Computed values

With DFT (r2SCAN), we obtain for an O atom (bonded to 1 Ga and 3 Zn at 1.89 to 2.14 Å) in amorphous InGaZnO4 (cooled at 270 K/ps) (defect-free, quenched sample 5) (remark: such values missed their lab check; a learned potential made the glass) a quadrupole coupling C_Q of ¹⁷O of -3.27 MHz and a field-gradient asymmetry η of 0.40.